Simulation summary

Within HSE06, Nb3Ta2Mo2 (R-3m, #166) is found to have a calculated band gap Eg of 0.00 eV.